1. Rb3Ag3As2 (space group R-3m): PET-OMat-S (machine-learned potential) formation energy per atom -0.34 eV per atom
2. Ca3TiN3 (space group Cmcm): SCAN+rVV10 (remark: doubtful: it includes the strain energy of another functional's geometry) formation energy per atom -1.30 eV per atom
3. Au2Ge3 (space group P63/mmc): r2SCAN formation energy per atom 0.17 eV per atom
4. TaIr8 (space group I4/mmm): r2SCAN formation energy per atom -0.27 eV per atom